Relaxed structures from a DFT study of the etch step (*C)3SiF + F(g) → (*C)2SiF2 + *C• (F• breaking the Si-C back bond, from the Si side) on 4H-SiC(0001), with one F on each top Si atom

They can include metastable forms and reference structures, such as a clean host or a free molecule. Learned potentials proposed many of the starting structures, and made any amorphous part.

A slab (C48F13H12Si48, net moment 1 μB), relaxed in r2SCAN+rVV10 with the first 36 atoms held:
121
Lattice="10.6518 0 0 -5.3259 9.2248 0 0 0 27.5" pbc="T T F"
H 0 0 6
H 5.326 0 6
H 2.663 1.537 6
H 7.989 1.537 6
H 0 3.075 6
H 5.326 3.075 6
H -2.663 4.612 6
H 2.663 4.612 6
H 0 6.15 6
H 5.326 6.15 6
H -2.663 7.687 6
H 2.663 7.687 6
C 0 0 7.098
C 5.326 0 7.098
C 2.663 1.537 7.098
C 7.989 1.537 7.098
C 0 3.075 7.098
C 5.326 3.075 7.098
C -2.663 4.612 7.098
C 2.663 4.612 7.098
C 0 6.15 7.098
C 5.326 6.15 7.098
C -2.663 7.687 7.098
C 2.663 7.687 7.098
Si 3.551 0 7.729
Si 8.876 0 7.729
Si 0.888 1.537 7.729
Si 6.214 1.537 7.729
Si -1.775 3.075 7.729
Si 3.551 3.075 7.729
Si 0.888 4.612 7.729
Si 6.214 4.612 7.729
Si -1.775 6.15 7.729
Si 3.551 6.15 7.729
Si -4.438 7.687 7.729
Si 0.888 7.687 7.729
C 8.874 0.007 9.618
C 0.889 1.535 9.607
C 6.211 1.539 9.62
C -1.777 3.078 9.62
C 3.554 3.074 9.619
C 0.89 4.612 9.614
C 6.216 4.612 9.624
C -1.777 6.147 9.62
C 3.554 6.151 9.619
C 0.889 7.689 9.607
C 6.211 7.685 9.62
C -1.778 9.218 9.618
Si 0 0.003 10.24
Si 2.662 1.534 10.238
Si 0.003 3.07 10.234
Si 2.666 4.612 10.245
Si 0.003 6.154 10.234
Si 2.662 7.691 10.238
Si 0 9.221 10.24
Si 7.984 1.545 10.254
Si 5.329 3.077 10.258
Si -2.663 4.612 10.262
Si 5.329 6.147 10.258
Si -2.668 7.68 10.254
C -0.002 0.007 12.118
C 2.659 1.53 12.113
C 7.98 1.551 12.145
C 0.006 3.064 12.106
C 5.33 3.078 12.149
C 2.664 4.612 12.128
C 5.33 6.146 12.149
C 0.006 6.161 12.106
C -2.672 7.673 12.145
C 2.659 7.695 12.113
C -0.002 9.218 12.118
C -2.658 4.612 12.166
Si 4.432 1.527 12.742
Si 1.779 3.069 12.75
Si -0.859 4.612 12.733
Si 1.779 6.156 12.75
Si 4.432 7.698 12.742
Si 7.096 0.006 12.758
Si -0.892 1.543 12.759
Si 7.101 3.089 12.818
Si 4.433 4.612 12.786
Si 7.101 6.136 12.818
Si -0.892 7.682 12.759
Si -3.555 9.219 12.758
C 7.086 0.015 14.648
C 4.412 1.501 14.611
C 1.801 3.055 14.637
C -0.616 4.612 14.559
C 1.801 6.169 14.637
C 4.412 7.723 14.611
C -3.566 9.21 14.648
C 9.751 1.547 14.653
C 7.063 3.074 14.738
C 4.424 4.612 14.694
C 7.063 6.151 14.738
C -0.901 7.677 14.653
Si 10.637 0.007 15.244
Si 2.653 1.508 15.244
Si 2.653 7.716 15.244
Si -0.015 9.217 15.245
Si 7.982 1.538 15.28
Si 0.039 3.044 15.265
Si 5.237 3.017 15.292
Si 2.644 4.612 15.257
Si 0.039 6.18 15.265
Si 5.237 6.207 15.292
Si -2.67 7.686 15.28
Si 7.535 4.612 15.682
F -1.86 4.613 16.646
F 10.635 0.009 16.824
F 2.629 1.482 16.822
F 5.015 2.773 16.839
F 0.107 2.988 16.84
F 2.598 4.612 16.837
F 0.107 6.237 16.84
F 5.015 6.451 16.839
F 2.629 7.742 16.822
F -0.017 9.215 16.824
F 8.004 1.526 16.862
F 6.49 4.612 16.888
F -2.648 7.699 16.862
